Computed values

The reaction Na-O + H2 → Na-H + H-O of one molecule with one Na-O bond in amorphous Na2Si2O5 (at one 2.24 Å bond picked as typical, with the attacked Na bonded to 5 O, and the leaving O to 1 Si and 3 Na at angles of 86°, 116° and 120° to the bond) was studied in transition-state theory on r2SCAN+rVV10 (remark: not checked against measurements; a learned potential made the glass; other bonds change too; may be several orders of magnitude too high; the search is unsure in glasses with a metal; rough, as the saddle's unstable mode wasn't resolved; the attacked bond doesn't fully break; no tunnelling or back reaction), where its log10 rate coefficient (s⁻¹, molecule already at the bond, 25 °C) equals -0.9. outward diffusion of F at the N-terminated ε-TaN(10-11) surface (1.2 F atoms/nm², from its most stable site 2.15 to 4.3 Å deep to that up to 2.15 Å deep) was studied in r2SCAN+rVV10 + harmonic transition-state theory on rescaled rev-vdW-DF2 geometries and vibrations (remark: not checked against measurements; the saddle leads to a state with a displaced host atom), where its base-10 logarithm of the rate constant in s⁻¹ at 200 °C equals -16.4, its base-10 logarithm of the rate constant in s⁻¹ at 300 °C equals -11.3 and its base-10 logarithm of the rate constant in s⁻¹ at 400 °C equals -7.6. outward hopping of atomic N at the Ru(10-10) facet (3 N* per cell, areal density 4.3 nm⁻², weakest-binding N emerging from its minimum-energy site ≤ 2.15 Å deep to its minimum-energy surface site, other N* staying adsorbed) was studied in RPBE + harmonic transition-state theory on rescaled rev-vdW-DF2 geometries and vibrations (remark: not checked against measurements), where its base-10 logarithm of the rate constant in s⁻¹ at 200 °C equals 12.9, its base-10 logarithm of the rate constant in s⁻¹ at 300 °C equals 12.9 and its base-10 logarithm of the rate constant in s⁻¹ at 400 °C equals 12.9. inward migration of nitrogen at the Si/Ti-terminated (210) surface of TiSi (axes b < c < a, the most weakly bound atom of an adsorbed layer of 5.1 N atoms/nm² (5 per cell), with the others left on the surface, from its most stable site on the surface to that up to 2.15 Å deep) was studied in BEEF-vdW + harmonic transition-state theory on rescaled rev-vdW-DF2 geometries and vibrations (remark: not checked against measurements), where its base-10 logarithm of the rate constant in s⁻¹ at 200 °C equals 0.1, its base-10 logarithm of the rate constant in s⁻¹ at 300 °C equals 2.4 and its base-10 logarithm of the rate constant in s⁻¹ at 400 °C equals 3.9. S diffusion into the Pd(111) surface (S at 1.7 at./nm², from its strongest binding site on the surface to its strongest within 2.15 Å below it) was studied in RPBE + harmonic transition-state theory on rescaled rev-vdW-DF2 geometries and vibrations (remark: not checked against measurements), where its base-10 logarithm of the rate constant in s⁻¹ at 200 °C equals -2.9, its base-10 logarithm of the rate constant in s⁻¹ at 300 °C equals -0.2 and its base-10 logarithm of the rate constant in s⁻¹ at 400 °C equals 1.7. Within RPBE + harmonic transition-state theory on rescaled rev-vdW-DF2 geometries and vibrations, the outward Cl diffusion step at the Ti$_5$Si$_3$(0001) surface terminated by Si and Ti (2.1 at./nm² of Cl, subsurface-to-surface migration between the most stable sites, starting depth up to 2.15 Å) (remark: not checked against measurements; run without spin, though it may be magnetic) is found to have a base-10 logarithm of the rate constant in s⁻¹ at 200 °C of -3.1, a base-10 logarithm of the rate constant in s⁻¹ at 300 °C of -0.3 and a base-10 logarithm of the rate constant in s⁻¹ at 400 °C of 1.6. Within BEEF-vdW + harmonic transition-state theory on rescaled rev-vdW-DF2 geometries and vibrations, inward diffusion of H at the Si-terminated C49-TiSi2(021) surface (axes a < c < b, the most weakly bound atom of an adsorbed layer of 9.8 H atoms/nm² (8 per cell), with the others left on the surface, from its most stable site on the surface to that up to 2.37 Å deep, no tunneling) (remark: not checked against measurements; the real surface would probably be partly covered by its own adatoms) is found to have a base-10 logarithm of the rate constant in s⁻¹ at 200 °C of 0.3, a base-10 logarithm of the rate constant in s⁻¹ at 300 °C of 2.6 and a base-10 logarithm of the rate constant in s⁻¹ at 400 °C of 4.1. Within transition-state theory on r2SCAN+rVV10, the reaction Nb-O + CH3OH → Nb-OCH3 + H-O of one molecule with one Nb-O bond in amorphous Nb2O5 (at one 1.83 Å bond picked as typical, with the attacked Nb bonded to 5 O, and the leaving O to 2 Nb at an angle of 136° to the bond) (remark: not checked against measurements; a learned potential made the glass; other bonds change too; the search is unsure in glasses with a metal; includes the molecule's move from another atom, where it may react more easily; the attacked bond doesn't fully break; the search may have missed a lower form; no tunnelling or back reaction) is found to have a log10 rate coefficient (s⁻¹, molecule already at the bond, 400 °C) of 6.9 and a log10 rate coefficient (s⁻¹, molecule already at the bond, 900 °C) of 9.6. The reaction Si-O + H2 → Si-H + H-O of one molecule with one Si-O bond in amorphous MgSiO3 (at one 1.56 Å bond picked for a low transition state, with the attacked Si bonded to 4 O, and the leaving O to 1 Si and 1 Mg at an angle of 144° to the bond) was studied in transition-state theory on r2SCAN+rVV10 (remark: not checked against measurements; a learned potential made the glass; the search is unsure in glasses with a metal; includes the molecule's move from another atom, where it may react more easily; the attacked bond doesn't fully break; no tunnelling or back reaction), where its log10 rate coefficient (s⁻¹, molecule already at the bond, 400 °C) equals -0.8 and its log10 rate coefficient (s⁻¹, molecule already at the bond, 900 °C) equals 4.6.